Relaxed structures from a DFT study of interstitial F at the perfect screw dislocation in GaAs (F-43m)

They can include metastable forms and reference structures, such as a clean host or a free molecule. Learned potentials proposed many of the starting structures, and made any amorphous part.

The defect in the dipole's cell (As288FGa288, charge -2, net moment 1 μB), relaxed in r2SCAN:
577
Lattice="21.2493 -19.6576 2.0034 20.655 19.6576 -2.0062 0 0 16.0337" pbc="T T T"
Ga 30.112 10.254 -0.958
As 13.841 9.338 -0.759
Ga 13.83 6.879 -0.694
As 27.781 9.47 -0.744
As 25.466 6.189 -0.564
Ga 16.152 10.174 -0.602
Ga 23.123 10.264 -0.564
As 16.154 12.631 -0.562
Ga 25.437 13.571 -0.579
As 18.505 6.116 -0.516
Ga 20.812 6.962 -0.494
As 20.81 9.418 -0.531
As 23.12 12.72 -0.499
Ga 18.462 13.474 -0.468
As 18.438 15.928 -0.319
Ga 20.739 16.782 -0.284
Ga 33.773 0.321 -0.033
Ga 40.721 0.397 0.034
As 20.656 19.232 -0.022
Ga 5.789 0.469 0.121
As 25.702 -3.653 0.379
Ga 14.1 -2.942 0.38
As 5.696 2.918 0.385
Ga 35.989 3.615 0.442
Ga 28.02 -2.822 0.455
As 33.679 2.752 0.624
Ga 8.016 3.701 0.612
As 8.006 6.17 0.726
As 30.41 -6.934 0.828
Ga 11.814 -6.239 0.79
As 11.827 -3.824 0.758
Ga 31.293 6.961 0.91
Ga 10.333 6.933 1.04
As 10.338 9.399 0.967
As 31.293 9.417 0.993
As 9.467 -6.952 1.143
Ga 32.72 -6.133 1.195
As 28.946 6.244 1.224
Ga 12.668 10.169 1.198
As 32.696 -3.648 1.284
As 12.707 2.75 1.299
Ga 28.923 3.815 1.299
Ga 26.613 10.292 1.298
As 15.01 6.072 1.354
Ga 24.294 7.002 1.447
As 17.323 9.37 1.418
As 24.295 9.456 1.425
As 26.616 12.746 1.378
Ga 14.986 13.444 1.431
Ga 15.006 3.605 1.492
As 21.985 6.156 1.518
Ga 17.321 6.91 1.463
Ga 19.634 10.213 1.474
As 19.628 12.668 1.528
Ga 21.938 13.515 1.529
As 4.76 -3.63 1.603
Ga 35.03 -2.924 1.599
Ga 7.075 -2.75 1.554
As 26.64 2.928 1.578
F 30.419 0.255 1.722
As 19.702 2.847 1.662
Ga 21.999 3.701 1.651
As 21.906 15.966 1.689
As 10.638 -0.623 1.796
Ga 12.866 0.308 1.883
Ga 19.784 0.397 1.94
Ga 26.619 0.479 1.884
As 17.504 -0.462 1.985
As 34.917 -0.479 1.98
As 24.358 -0.391 1.976
Ga 2.281 0.434 2.011
Ga 37.234 0.371 2.039
As 6.962 -0.317 2.1
As 20.01 -16.809 2.297
Ga 22.317 -15.959 2.31
As 22.204 -3.689 2.284
Ga 17.565 -2.91 2.266
Ga 24.503 -2.835 2.318
As 22.29 -13.502 2.445
As 19.929 -6.989 2.442
Ga 22.238 -6.144 2.442
As 15.27 -3.758 2.393
As 37.178 2.815 2.396
Ga 4.546 3.72 2.407
Ga 17.634 -12.741 2.496
Ga 24.604 -12.666 2.517
As 17.627 -10.285 2.547
As 24.599 -10.205 2.544
Ga 19.94 -9.444 2.493
Ga 15.283 -6.205 2.537
As 15.317 -13.58 2.601
As 26.915 -6.899 2.601
As 29.263 -3.614 2.613
Ga 26.912 -9.358 2.674
As 9.176 3.022 2.708
Ga 32.51 3.655 2.748
Ga 12.97 -9.467 2.764
As 12.971 -7.024 2.779
Ga 29.248 -6.095 2.778
Ga 10.636 -2.865 2.767
As 32.478 6.117 2.848
Ga 9.079 0.622 3.118
As 11.522 6.107 3.112
Ga 30.114 10.263 3.053
As 33.925 -7.036 3.189
Ga 8.289 -6.082 3.215
Ga 11.526 3.637 3.197
As 13.838 9.366 3.249
As 30.13 3.089 3.288
Ga 13.84 6.905 3.315
Ga 27.772 7.03 3.273
As 27.782 9.479 3.275
As 8.314 -3.626 3.412
Ga 31.561 -2.914 3.358
As 25.46 6.197 3.449
Ga 16.154 10.181 3.405
Ga 23.118 10.256 3.445
As 16.152 12.638 3.446
Ga 25.427 13.555 3.423
Ga 29.915 0.72 3.542
As 18.499 6.108 3.492
Ga 20.807 6.956 3.513
As 20.806 9.411 3.477
As 23.113 12.709 3.509
Ga 18.462 13.478 3.54
As 36.227 -3.759 3.576
As 16.213 2.8 3.559
Ga 18.515 3.65 3.631
Ga 25.464 3.746 3.577
Ga 38.528 -2.909 3.706
Ga 3.555 -2.833 3.66
As 23.168 2.891 3.678
As 18.438 15.933 3.692
Ga 20.739 16.787 3.728
As 27.794 -0.37 3.935
Ga 16.282 0.357 3.934
Ga 23.212 0.442 3.947
As 13.989 -0.5 3.983
As 38.47 -0.458 3.972
As 3.384 -0.395 3.997
As 20.941 -0.426 3.977
Ga 40.758 0.399 4.017
As 20.647 19.236 4.004
Ga 5.66 0.426 4.081
Ga 33.916 0.39 4.108
As 23.485 -16.774 4.291
Ga 18.835 -16 4.335
As 18.735 -3.729 4.288
Ga 21.029 -2.874 4.254
Ga 18.762 -6.181 4.438
As 25.684 -3.644 4.393
Ga 14.086 -2.933 4.387
As 5.717 2.901 4.395
As 18.808 -13.544 4.478
As 25.766 -13.479 4.527
Ga 21.121 -12.702 4.459
As 21.11 -10.245 4.498
Ga 23.425 -9.405 4.532
As 16.455 -7.023 4.53
As 23.412 -6.946 4.472
Ga 27.997 -2.82 4.483
As 31.704 -0.594 4.491
Ga 36.002 3.638 4.463
Ga 14.153 -12.751 4.65
Ga 16.461 -9.473 4.568
Ga 25.725 -6.105 4.562
Ga 28.08 -12.653 4.694
As 14.146 -10.302 4.723
As 28.077 -10.199 4.7
As 33.69 2.801 4.659
Ga 8.011 3.83 4.674
As 30.416 -6.973 4.843
Ga 11.78 -6.161 4.802
As 11.778 -3.708 4.761
As 7.987 6.256 4.75
Ga 30.408 -9.432 4.924
Ga 31.285 6.958 4.922
As 10.342 9.402 4.982
As 31.291 9.414 5.001
Ga 10.338 6.94 5.055
As 9.458 -6.939 5.158
Ga 32.77 -6.306 5.188
As 28.947 6.22 5.25
Ga 12.672 10.16 5.234
As 32.813 -3.885 5.27
As 12.716 2.734 5.317
Ga 26.605 10.308 5.308
Ga 28.92 3.779 5.37
As 15.011 6.069 5.361
As 17.324 9.371 5.425
As 24.292 9.458 5.435
As 26.609 12.757 5.389
Ga 14.989 13.435 5.449
Ga 7.062 -2.811 5.531
Ga 15.012 3.6 5.506
As 21.98 6.158 5.528
Ga 17.321 6.91 5.473
Ga 24.289 7.003 5.462
Ga 19.636 10.214 5.482
As 19.632 12.671 5.535
Ga 21.944 13.52 5.538
As 4.744 -3.654 5.606
Ga 35.085 -2.958 5.598
Ga 9.027 0.546 5.623
As 26.624 2.931 5.59
As 19.698 2.847 5.672
Ga 21.996 3.704 5.664
As 21.916 15.974 5.696
Ga 19.764 0.396 5.936
Ga 26.646 0.487 5.896
As 17.489 -0.465 5.961
As 35.147 -0.508 5.973
As 6.822 -0.394 6.039
As 24.373 -0.385 5.982
Ga 12.812 0.288 5.975
Ga 37.391 0.375 6.037
Ga 2.285 0.433 6.057
As 20.013 -16.811 6.303
Ga 22.319 -15.965 6.315
As 22.2 -3.688 6.297
Ga 17.558 -2.912 6.267
Ga 24.496 -2.829 6.339
As 15.266 -3.761 6.391
As 37.2 2.811 6.401
Ga 4.545 3.72 6.39
As 22.292 -13.508 6.453
Ga 17.638 -12.734 6.507
Ga 24.605 -12.67 6.526
Ga 19.941 -9.441 6.503
As 19.929 -6.987 6.453
Ga 15.281 -6.209 6.538
Ga 22.237 -6.143 6.454
As 15.322 -13.564 6.619
As 17.628 -10.28 6.558
As 24.592 -10.214 6.552
As 26.899 -6.932 6.604
As 29.23 -3.673 6.601
As 9.156 2.859 6.649
Ga 26.909 -9.39 6.677
Ga 12.968 -9.473 6.754
As 12.968 -7.028 6.754
Ga 29.224 -6.133 6.778
Ga 32.434 3.649 6.792
Ga 10.638 -2.921 6.856
As 10.72 -0.504 6.946
As 32.461 6.111 6.862
As 31.667 -0.626 7.002
As 11.506 6.078 7.12
Ga 30.111 10.261 7.062
As 33.927 -7.05 7.247
Ga 8.283 -6.074 7.233
Ga 31.578 -3.062 7.175
Ga 11.474 3.601 7.178
As 30.11 2.899 7.3
Ga 13.832 6.874 7.325
Ga 27.759 7.054 7.267
As 13.842 9.332 7.263
As 27.775 9.493 7.276
As 8.296 -3.621 7.431
Ga 16.153 10.17 7.416
Ga 25.436 13.572 7.439
As 18.504 6.117 7.503
As 25.459 6.194 7.457
Ga 20.811 6.963 7.526
As 20.809 9.419 7.488
Ga 23.122 10.267 7.455
As 16.155 12.627 7.459
As 23.119 12.722 7.521
Ga 18.463 13.471 7.549
As 36.231 -3.77 7.605
As 16.224 2.803 7.575
Ga 18.518 3.66 7.642
Ga 25.468 3.739 7.604
Ga 38.527 -2.915 7.724
Ga 3.569 -2.825 7.672
As 23.166 2.892 7.688
As 18.441 15.925 7.702
Ga 20.741 16.781 7.735
As 27.744 -0.406 7.935
Ga 33.828 0.318 7.909
Ga 23.199 0.441 7.945
As 14.12 -0.503 7.988
As 38.469 -0.467 8.027
As 3.48 -0.381 8.015
As 20.92 -0.424 7.981
Ga 16.369 0.357 7.95
Ga 40.745 0.397 8.049
As 20.66 19.23 8.001
Ga 5.791 0.469 8.139
Ga 29.931 0.591 8.248
As 23.482 -16.771 8.303
Ga 18.846 -15.993 8.345
As 18.724 -3.727 8.296
Ga 21.019 -2.872 8.263
Ga 18.754 -6.18 8.447
As 25.685 -3.662 8.396
Ga 14.101 -2.94 8.397
As 5.696 2.917 8.403
As 18.813 -13.541 8.486
As 25.768 -13.478 8.539
Ga 21.125 -12.701 8.466
As 21.111 -10.247 8.506
Ga 23.423 -9.409 8.542
As 16.446 -7.021 8.54
As 23.409 -6.953 8.481
Ga 27.997 -2.826 8.485
Ga 35.98 3.605 8.46
Ga 16.453 -9.473 8.578
Ga 25.721 -6.116 8.568
As 33.667 2.733 8.631
Ga 8.017 3.7 8.629
Ga 14.137 -12.747 8.664
Ga 28.075 -12.634 8.738
As 14.132 -10.291 8.734
As 28.076 -10.184 8.725
As 8.006 6.168 8.745
As 30.408 -6.963 8.849
Ga 11.815 -6.236 8.808
As 11.827 -3.822 8.775
Ga 30.412 -9.424 8.937
Ga 31.286 6.97 8.931
As 10.337 9.396 8.989
As 31.294 9.424 9.011
Ga 10.333 6.932 9.06
As 9.467 -6.946 9.161
Ga 32.731 -6.201 9.197
As 28.938 6.265 9.233
Ga 12.668 10.166 9.222
As 32.736 -3.742 9.268
As 12.707 2.751 9.318
Ga 28.949 3.843 9.303
Ga 26.61 10.299 9.323
As 15.009 6.075 9.377
As 17.321 9.371 9.439
As 24.293 9.46 9.444
As 26.615 12.751 9.399
Ga 14.981 13.447 9.448
Ga 15.005 3.607 9.513
As 21.984 6.158 9.538
Ga 17.32 6.912 9.483
Ga 24.292 7.006 9.468
Ga 19.633 10.214 9.493
As 19.625 12.67 9.549
Ga 21.936 13.516 9.549
As 4.759 -3.629 9.622
Ga 35.047 -2.94 9.598
Ga 7.075 -2.749 9.573
As 26.661 2.907 9.584
As 19.701 2.848 9.683
Ga 21.998 3.702 9.674
As 21.903 15.967 9.71
As 10.638 -0.621 9.814
As 34.927 -0.498 9.943
Ga 12.867 0.309 9.901
Ga 26.603 0.435 9.905
As 17.498 -0.462 10.007
As 24.332 -0.395 9.988
Ga 2.284 0.433 10.031
Ga 19.777 0.398 9.967
Ga 37.238 0.361 10.028
As 6.962 -0.316 10.12
As 20.014 -16.811 10.316
Ga 22.32 -15.959 10.328
As 22.196 -3.694 10.3
Ga 17.563 -2.91 10.286
Ga 24.493 -2.835 10.338
As 15.269 -3.757 10.411
As 37.171 2.804 10.411
Ga 4.547 3.721 10.425
As 22.289 -13.504 10.463
Ga 17.63 -12.747 10.514
Ga 24.603 -12.669 10.534
Ga 19.937 -9.448 10.51
As 19.925 -6.993 10.459
Ga 22.233 -6.147 10.46
As 15.312 -13.588 10.618
As 17.623 -10.29 10.564
As 24.595 -10.209 10.561
As 26.908 -6.91 10.614
Ga 15.283 -6.204 10.555
As 29.263 -3.64 10.597
Ga 26.907 -9.365 10.69
As 9.176 3.023 10.726
Ga 12.971 -9.464 10.783
As 12.972 -7.021 10.796
Ga 29.236 -6.102 10.787
Ga 10.637 -2.863 10.784
Ga 30.05 0.613 10.773
Ga 32.474 3.648 10.768
As 32.48 6.112 10.858
Ga 9.079 0.623 11.137
As 11.522 6.11 11.132
Ga 30.114 10.264 11.072
As 33.922 -7.042 11.217
Ga 8.29 -6.08 11.234
As 30.131 3.003 11.245
Ga 11.526 3.639 11.216
Ga 31.582 -2.908 11.253
Ga 13.838 6.912 11.338
Ga 27.775 7.028 11.289
As 13.833 9.375 11.277
As 27.783 9.478 11.294
As 8.315 -3.625 11.43
Ga 16.151 10.188 11.425
Ga 25.427 13.556 11.444
As 18.499 6.109 11.511
As 25.464 6.193 11.461
Ga 20.807 6.957 11.532
As 20.806 9.412 11.496
Ga 23.118 10.257 11.465
As 16.144 12.645 11.468
As 23.112 12.71 11.528
As 36.218 -3.757 11.598
As 16.213 2.801 11.578
Ga 25.48 3.738 11.567
Ga 18.454 13.483 11.56
Ga 38.518 -2.91 11.723
Ga 3.553 -2.834 11.681
As 23.178 2.89 11.694
Ga 18.514 3.651 11.65
As 18.425 15.938 11.714
Ga 20.729 16.789 11.748
As 27.938 -0.316 11.865
As 13.988 -0.499 12.003
As 38.451 -0.46 11.983
As 3.383 -0.395 12.018
As 20.945 -0.425 12
Ga 16.281 0.357 11.955
Ga 23.217 0.44 11.967
Ga 40.743 0.396 12.033
As 20.632 19.237 12.023
As 31.63 -0.62 12.089
Ga 33.855 0.32 12.065
Ga 5.659 0.427 12.101
As 23.486 -16.774 12.31
As 18.737 -3.73 12.306
Ga 21.032 -2.874 12.273
Ga 18.828 -16.005 12.351
As 25.706 -3.633 12.395
Ga 14.086 -2.932 12.405
Ga 28.011 -2.75 12.437
As 5.718 2.902 12.413
As 18.805 -13.548 12.495
As 25.767 -13.478 12.545
Ga 21.119 -12.702 12.476
As 21.111 -10.245 12.515
Ga 23.425 -9.402 12.549
As 16.456 -7.023 12.547
As 23.418 -6.942 12.488
Ga 18.762 -6.182 12.456
Ga 35.98 3.621 12.479
Ga 16.46 -9.474 12.585
Ga 25.731 -6.093 12.573
Ga 14.149 -12.753 12.667
Ga 28.081 -12.65 12.712
As 14.147 -10.303 12.74
As 28.078 -10.195 12.717
As 33.676 2.758 12.652
Ga 8.011 3.834 12.692
Ga 11.78 -6.16 12.82
As 11.778 -3.707 12.779
As 7.988 6.261 12.768
Ga 30.406 -9.418 12.941
As 30.415 -6.96 12.856
Ga 31.29 6.951 12.93
As 10.339 9.415 12.999
As 31.292 9.408 13.016
Ga 10.337 6.95 13.073
As 9.459 -6.938 13.176
Ga 32.763 -6.263 13.204
As 28.961 6.182 13.247
As 32.779 -3.847 13.258
As 12.716 2.734 13.334
Ga 28.949 3.725 13.323
Ga 12.663 10.19 13.257
Ga 26.609 10.301 13.327
As 15.011 6.07 13.379
As 17.323 9.373 13.441
As 26.611 12.752 13.408
Ga 7.062 -2.811 13.549
Ga 15.011 3.601 13.524
As 21.984 6.157 13.544
Ga 17.32 6.913 13.489
Ga 24.293 6.999 13.473
As 24.295 9.454 13.452
Ga 19.634 10.217 13.499
Ga 14.977 13.452 13.47
As 4.744 -3.654 13.625
Ga 35.051 -2.942 13.612
Ga 9.027 0.547 13.642
As 26.641 2.929 13.588
As 19.63 12.673 13.551
Ga 21.942 13.521 13.555
As 19.703 2.847 13.688
Ga 22.002 3.703 13.674
As 21.914 15.975 13.712
Ga 26.718 0.485 13.824
As 17.494 -0.465 13.981
As 35.087 -0.496 13.994
As 24.427 -0.381 13.98
Ga 12.811 0.288 13.994
Ga 19.77 0.396 13.956
Ga 37.341 0.36 14.044
As 6.823 -0.394 14.057
Ga 2.274 0.434 14.075
As 20.008 -16.812 14.32
Ga 22.315 -15.965 14.331
As 22.214 -3.684 14.311
Ga 17.56 -2.912 14.285
Ga 24.516 -2.825 14.341
As 15.267 -3.762 14.409
As 37.191 2.803 14.414
Ga 4.544 3.722 14.407
As 22.292 -13.507 14.469
Ga 17.632 -12.739 14.524
Ga 24.606 -12.666 14.542
Ga 19.941 -9.441 14.52
As 19.933 -6.986 14.47
Ga 22.243 -6.14 14.469
As 15.317 -13.576 14.633
As 17.628 -10.283 14.575
As 24.596 -10.208 14.568
As 26.909 -6.917 14.617
Ga 15.282 -6.21 14.555
As 29.241 -3.63 14.587
Ga 26.913 -9.377 14.692
As 9.156 2.861 14.666
Ga 12.968 -9.475 14.77
As 12.969 -7.03 14.77
Ga 29.231 -6.093 14.785
Ga 32.478 3.639 14.782
Ga 10.637 -2.922 14.873
As 31.761 -0.552 14.902
As 32.466 6.105 14.871
As 10.719 -0.505 14.965
As 11.506 6.081 15.135
Ga 31.571 -2.951 15.168
Ga 11.474 3.603 15.194
As 33.91 -7.011 15.274
Ga 8.283 -6.076 15.25
As 30.124 2.953 15.324
Ga 27.777 7.023 15.272
As 8.296 -3.622 15.448
As 36.205 -3.753 15.625
As 16.226 2.801 15.59
Ga 25.472 3.736 15.595
Ga 38.506 -2.907 15.746
Ga 3.567 -2.825 15.689
As 23.173 2.889 15.699
Ga 18.52 3.66 15.656
Ga 23.237 0.439 15.945
Ga 29.925 0.578 15.866
As 14.12 -0.504 16.005
As 38.436 -0.46 16.046
As 3.477 -0.38 16.029
As 20.947 -0.421 15.993
As 27.743 -0.398 15.954
Ga 16.369 0.355 15.966
As 23.479 -16.77 16.319
As 18.732 -3.725 16.312
Ga 21.029 -2.87 16.276
Ga 18.835 -15.996 16.36
As 18.812 -13.542 16.502
Ga 21.124 -12.701 16.482
As 21.113 -10.245 16.523
As 23.417 -6.948 16.498
Ga 18.758 -6.178 16.463
As 25.77 -13.474 16.555
Ga 16.454 -9.472 16.593
Ga 23.427 -9.404 16.558
As 16.449 -7.019 16.556
Ga 25.73 -6.109 16.582
Ga 14.14 -12.748 16.678
As 14.134 -10.291 16.749
As 28.079 -10.173 16.74
Ga 28.077 -12.626 16.754
Ga 30.413 -9.403 16.953
